Computed values

Within HSE06-D3(BJ)//r2SCAN+rVV10, the reaction O-TiCl3* + H2O → O-TiCl2(OH)* + HCl (co-reactant's ligand exchange; following O-H* + TiCl4 → O-TiCl3* + HCl; the grafted Ti is bonded to one O and two OH of the surface) on hydroxylated α-Al2O3(0001), with 15.3 bridging OH per nm² (1.37 nm² cell) (remark: r2SCAN+rVV10 missed its lab check on barriers) is found to have a barrier height ΔE‡ referenced to the adsorbed reactant state of 0.90 eV, a transition-state energy relative to the separated reactants of 0.15 eV, a reverse barrier from the adsorbed products of 0.47 eV and an effective barrier with desorption included (largest climb from any state to a later one along the reaction path) of 1.04 eV.
Within HSE06 on r2SCAN geometries, a Ga atom (bonded to 5 O; 2.95 Å from the defect) at interstitial H (charge -1; as a hydroxyl; nearest metals Ga at 2.5 Å, Zn at 2.6 Å, Ga at 2.7 Å, Zn at 2.8 Å and Ga at 3.0 Å) in amorphous oxide of Ga and Zn in the atomic ratio 5:1 (remark: such values missed their lab check; a learned potential made the glass; metals trap two of the electrons) is found to have a nuclear quadrupole coupling constant C_Q of ⁷¹Ga of -23.0 MHz.
Within optB88-vdW//rev-vdW-DF2, the reaction Ti(CH2)(CH3)Cp2* → Ti(CH3)Cp2* + CH2* on Si-terminated TiSi(210) (axes b < c < a) (remark: this method puts whole depositions too far uphill) is found to have a reaction energy E_rxn, non-interacting separate adsorbates of -0.09 eV.
Within r2SCAN+rVV10, the reaction (O)2Al(OiPr)* + H2O → (O)2Al(OH)* + iPrOH (co-reactant's ligand exchange; following O-H* + AlMe2(OiPr) → O-AlMe(OiPr)* + CH4 and then O-H* + O-AlMe(OiPr)* → (O)2Al(OiPr)* + CH4; the grafted Al is bonded to two O, one OH and one Si of the surface) on a-SiO2 at a surface coverage of 4.1 OH/nm² (lateral cell size 1.45 nm²) (remark: one patch of a glass that a learned potential made; charges from the smooth valence density) is found to have a Bader atomic charge on the reacting Al centre at the saddle point of 2.49 e and a Bader atomic charge on the reacting H centre at the saddle point of 0.64 e.
the second transition state in the aqueous cleavage of the Si-O bond of Si(OH)3-OAs(OH)2 (a cluster model of arsenic-doped oxide) by two HF (3 further explicit waters, etchant at 1 mol/L, its parts already together, associative path; at this point: 2 H transfers) was studied in ωB97M-V/SMD//B3LYP-D4, where its Wiberg bond order between the central Si and the leaving O equals 0.49, its net atomic charge of the silicon centre from intrinsic atomic orbitals equals 1.90 e and its IAO-derived partial atomic charge on the O being displaced equals -0.88 e.
A Zn atom (neighbours O at 2.02, 2.02 and 2.08 Å; H at 1.58 Å; nearest metal Ga at 2.84 Å; 1.58 Å from the defect) at interstitial H (charge -1; as H on metal; nearest metals Zn at 1.6 Å, Zn at 1.8 Å, Ga at 3.1 Å, Ga at 3.2 Å and Zn at 3.3 Å) in amorphous oxide of Ga and Zn in the atomic ratio 1:1 was studied in HSE06 on r2SCAN geometries (remark: such values missed their lab check; a learned potential made the glass; usually not the lowest form at this charge), where its nuclear quadrupole coupling constant C_Q of ⁶⁷Zn equals 35.7 MHz and its electric field gradient asymmetry parameter equals 0.54.
An In atom (bonded to 5 O; 2.76 Å from the defect) at an O vacancy with one H 2.5 Å away (charge -1; as H on metal; the missing O was bonded to 2 In, 1 Ga and 1 Zn; the metals nearest to the vacant site are In at 1.6 Å, Ga at 1.7 Å, Zn at 2.3 Å, In at 2.6 Å and In at 3.5 Å) in amorphous indium gallium zinc oxide with an atomic ratio of In:Ga:Zn = 2:3:1 was studied in LAK on r2SCAN geometries (remark: such values missed their lab check, which had only other elements; a learned potential made the glass; metals trap two of the electrons, and in HSE06 such forms are almost never as stable as charge +1), where its indium-115 quadrupolar coupling C_Q equals 269 MHz.
A C atom (in C5H4N; bonded to H and 2 C; 3.7 Å above the adsorbate-free surface's top heavy atom) of reacted pyridine (split into C5H4N (on O and Pt) and H (on Pt)) on Pt(111), with a quarter layer of O in fcc hollows (2×2) (coverage 0.94 per nm²) was studied in PBEsol ΔSCF on r2SCAN+rVV10 geometries (remark: not checked against measurements; other products may be lower), where its core-level C 1s binding-energy shift (relative to C bonded to H and 2 C in gaseous pyridine, 1.39 and 1.39 Å from its heavy neighbours, after adding the adsorbate-free surface's work function) equals -0.91 eV.
Within RPBE//rev-vdW-DF2, Ru(acac)3(ads) → Ru(CH3C(O)CHC(CH2)O)(acac)2(ads) + H(ads) on CO-precovered Ru(0001) (5.7 CO/nm²) (1.59 nm² cell, acac: acetylacetonate) (remark: the reactant is unbound in this method, so this means little) is found to have an intrinsic activation energy of the surface step, from the adsorbed reactant of 0.39 eV.
Within PBEsol on HSE06 geometries, a F–N defect pair (FO–NO) in rutile GeO2 (P4_2/mnm, No. 136) (charge +1, spin 1/2, about C2v symmetry, nucleus: F with 3 Ge at 2.01 to 2.07 Å, part of the defect, 2.46 Å from the atom with the most spin) is found to have a net unpaired spin inside the atomic Voronoi polyhedron of -0.001 electrons.
Within HSE06 + a hydrogenic model with r2SCAN's band mass, As in an interstitial position (As_i) in ordered inverse spinel Zn2SnO4 (P4_122, No. 91) (remark: a lower state may be missing; the host's gap may be too narrow; this method missed its lab check) is found to have a (+/0) level relative to the valence band maximum of 3.28 eV and a donor ionization energy (+/0) of 0.03 eV.
The band of the antisymmetric C-H stretch of CH3 bonded to N (mixed with the C-H stretch of CH3 bonded to N; the 2nd highest in wavenumber of 3 such; 7 modes per cell) at the reacting site after the step Hf(NMe2)4 → Hf(NMe2)3* + NMe2* on pristine AlN(10-10) (A_cell = 0.9 nm²) was studied in HSE06-D3(BJ) (remark: not checked against measurements; this method's intensities are noisy here, and weak ones by twofold or more; the product may have lower forms), where its IR band intensity per simulation cell (electric field along the surface normal) equals 60 km/mol.
Ge at the Rh(111)/TiN(111) coincidence interface with Ti-terminated TiN (one solute per 1.00 nm² of interface, lattice-matched at 16:13 surface cells with a 13.9° twist, mismatch strain of -0.4% and -0.4% taken up by TiN) was studied in RPBE (remark: the same calculation in r2SCAN missed its lab check; an idealized interface, with no sites tried inside the TiN; the conductor would break within itself first), where its solute-induced change in the work of separation per solute atom in the Rice-Wang model, solute on the Rh side after fracture (negative = embrittling) equals -0.80 eV.
A Zn atom (bonded to 5 O; 2.63 Å from the defect) at interstitial H (charge -1; as a hydroxyl; nearest metals Zn at 2.5 Å, In at 2.5 Å, Zn at 2.6 Å, In at 2.7 Å and Zn at 2.7 Å) in amorphous In-Zn oxide (In:Zn = 1:3) was studied in r2SCAN (remark: such values missed their lab check; a learned potential made the glass; it may ionize in a larger cell; metals trap two of the electrons, and in HSE06 such forms are almost never as stable as charge +1), where its nuclear quadrupole coupling constant C_Q of ⁶⁷Zn equals 24.5 MHz and its electric field gradient asymmetry parameter equals 0.35.
an O vacancy with added N near the Al2O3/In0.5Ga0.5As(110) interface (at a depth of 0.3 Å in a-Al2O3 from interface 1, its boundary with the upper In0.5Ga0.5As(110) surface) was studied in r2SCAN (remark: one site in one model; includes a wider rearrangement of the stack; not checked against measurements), where its energy of reaction for passivation, with the atomic chemical potential fixed by N2 molecules and EF at the centre of the In0.5Ga0.5As band gap (negative if energy is released) equals -0.95 eV and its passivation energy using NH3, liberating 3/2 H2, negative when exothermic, with EF at gap centre of In0.5Ga0.5As equals 0.04 eV.
Within HISS, aluminum vacancy near the Al2O3/Al0.25Ga0.75N(0001) interface (3.4 Å into the Al0.25Ga0.75N from interface 1, the Ga face, (0001), of Al0.25Ga0.75N against Al2O3, at a site bonded to 4 N, Fermi level at the VBM of Al0.25Ga0.75N, against fcc Al) (remark: one site in one model; a broken-symmetry spin state; a hybrid's energy for a metal is a doubtful reference; not checked against measurements) is found to have a formation energy for a defect charge of +1 of 8.27 eV.
the NH3-aided aqueous reaction of water with the SiGe model cluster SiH(GeH3)(OH)-GeH3 that breaks the Si–Ge bond (explicit solvation by 3 further H2O, 1 mol dm⁻³ etchant, by an associative mechanism) was studied in ωB97M-V/SMD//B3LYP-D4 (remark: this method missed its lab check; in ωB97M-V/SMD it lies below a neighboring minimum, so is no barrier from that side), where its Gibbs free energy change ΔG on going from the separated reactants to the second TS (Si–Ge scission) at 25 °C equals 39.2 kJ/mol.
Within r2SCAN, an added hydrogen atom in amorphous Ru72B28 (averaged over supercells, most stable site in each) (remark: a learned potential made the glass) is found to have a nearest-neighbour distance of H of 1.83 Å and a coordination number of H of 4.3.
the aqueous cleavage of the Al-O bond of Al(OH)F(H2O)-OAl(OH)2(H2O) (a cluster model of Al2O3) by HF2⁻ (3 further explicit waters, etchant at 1 mol/L, a path on which the metal first binds the new group) was studied in ωB97M-V/SMD//B3LYP-D4 (remark: this method missed its lab check; includes the metal's uptake of water; the metal may hold too few waters; forms with a further bridge, which can be much lower, were left out), where its electronic energy of the pre-reaction complex with respect to the separated reactants equals -109.3 kJ/mol and its electronic energy of the Al–F bond-forming first transition state with respect to the separated reactants equals -101.0 kJ/mol.
the reaction tmm* → CH2C(CH)CH2* + H* on Al/Ru-terminated RuAl(110) (tmm: trimethylenemethane) was studied in harmonic transition-state theory on optB88-vdW//rev-vdW-DF2 (remark: the same calculation in rev-vdW-DF2 missed its lab check on barriers), where its log10(kf/s⁻¹) at 200 °C equals 8.0, its log10(kf/s⁻¹) at 300 °C equals 8.9, its log10(kf/s⁻¹) at 400 °C equals 9.5 and its log10 of the reverse rate constant in s⁻¹ at 300 °C, per site at unit coverages equals 8.4.
*N2H4 → *NH2NH + *H on C6H6*-precovered Mo(110), 1.1 C6H6* nm⁻² (lateral cell area: 1.75 nm²) was studied in optB88-vdW//rev-vdW-DF2 (remark: not checked against measurements), where its reaction energy E_rxn, non-interacting separate adsorbates equals -1.38 eV.
the gas-phase reaction NbClF4 + HCl → NbCl2F3 + HF was studied in transition-state theory with Eckart tunneling on CCSD(T)//ωB97X-D3(BJ) (remark: the same calculation in ωB97M-V missed its lab check on rates; its basis overbinds saddles with such heavy atoms, so the barrier is probably too low), where its log10 k at 100 °C (high-pressure limit, k in cm³ molecule⁻¹ s⁻¹) equals -17.5, its log10 k at 200 °C (high-pressure limit, k in cm³ molecule⁻¹ s⁻¹) equals -16.7, its log10 k at 300 °C (high-pressure limit, k in cm³ molecule⁻¹ s⁻¹) equals -16.1 and its log10 k at 400 °C (high-pressure limit, k in cm³ molecule⁻¹ s⁻¹) equals -15.6.
Within HSE06-D3//r2SCAN+rVV10, MeOH adsorbed on bare amorphous HfO2 (adsorbed as the whole molecule, 0.84 per square nanometre) (remark: not checked against measurements; one small patch, and a learned potential made the glass; at best metastable, as a reacted form is lower in r2SCAN+rVV10) is found to have an Ead (negative values indicate attraction to the surface) of -1.77 eV.
Within detailed balance with unit sticking on r2SCAN+rVV10//rev-vdW-DF2, IrCp(CO)2 adsorbed on Ir(100) (remark: the same calculation in rev-vdW-DF2 missed its lab check on binding energies; an adsorbate's ring lies on the surface, and has nearly left its metal) is found to have a lg(k_des/s⁻¹) at T = 200 °C of -37.2, a lg(k_des/s⁻¹) at T = 300 °C of -27.4 and a lg(k_des/s⁻¹) at T = 400 °C of -20.5.
Within r2SCAN, wurtzite CdS (P63mc) with Br on 1.39% of the S sites (2.8×10²⁰ cm⁻³) (periodic array of neutral dopants, at the undoped r2SCAN+rVV10 lattice, no spin-orbit coupling) (remark: not checked against measurements) is found to have a ratio of free-electron concentration to dopant concentration of 1.
An ordered monolayer of the carboxylic acid C13H10O2 (R-COOH → RCOO* + ½ H2, R = biphenyl-4-yl) on bare Ta(110) (5.21 molecules per nm², 2 per cell) was studied in rev-vdW-DF2 (remark: this kind of calculation missed its lab check; such tilts were far too large; a carboxylate has bent over, and binds through its carbon too), where its average inclination of the tails to the substrate normal equals 8 degrees.
Within DD-r2SCAN, a N–H defect pair (N_As–H_i) in zincblende GaAs (net magnetization 0 μB (q = +1), 1 μB (q = 0)) (remark: such barriers missed their lab check, and real ones can be far lower) is found to have an electron capture barrier from Marcus theory (initial charge state +1) of 0.00 eV and an Eb (Marcus), hole capture, q = 0 of 0.17 eV.
an O vacancy near the interface of amorphous La2O3 on amorphous SiO2 (0.5 Å into the amorphous La2O3 from interface 1, at a site bonded to 2 La + 1 Si) was studied in TASK (remark: one site in one model; not converged with the cell's size; the same calculation in HSE06 missed its lab check), where its (+1/0) charge transition level above the a-La2O3 VBM equals 2.27 eV.
The reaction In* + 3 F* + 2 iPrOH(g) → In vacancy + InF(OiPr)2(g) + 2 HF(g) at a top In atom (originally bonded to 3 O and 3 F) on fluorinated bixbyite In2O3(111), with 3.4 F per nm² (1.78 nm² cell) was studied in rev-vdW-DF2//r2SCAN+rVV10 (remark: r2SCAN+rVV10 missed its lab check on which materials etch), where its net reaction energy per atom removed equals 5.91 eV.
Within r2SCAN, a recoiling Sb atom in Sb2 Te3 (tetradymite, 140-atom cell, T = 0 K, lattice relaxed with r2SCAN+rVV10, knock-on atom with 6 Te neighbours, direction about 3° from pointing straight at one of them, 3° from pointing straight at a bonded neighbour, 54° to the c axis, 0.1 Å miss distance from the Te atom 3.0 Å ahead, one MD trajectory, recoil energy 14.3 eV) (remark: not checked against measurements) is found to have a trajectory maximum of E_pot − E_pot(perfect crystal) of 10.26 eV.
Within CCSD(T)//ωB97X-D3(BJ), the reaction Co(CO)2(NO)(OH2)(g) + e⁻ → Co(CO)2(OH2)⁺(g) + NO⁻(g) + e⁻ (remark: not checked against measurements; some of this molecule's thresholds have a large triples correction) is found to have a minimum energy thermochemically required for the reaction at 0 K of 8.24 eV.
Within r2SCAN, Fe on C's site in 4H-SiC (P63mc) (4H polytype, quasi-cubic (k) C site, charge +1, 1 unpaired electron, Fe relaxed off the site, like an interstitial beside a vacancy) is found to have a smallest eigenvalue of the on-site force-constant matrix of Fe of 9.8 eV/Å², a Fe self-force constant in the principal direction of intermediate stiffness of 21.1 eV/Å² and a maximum principal value of the onsite force-constant tensor Φii of the iron atom of 29.0 eV/Å².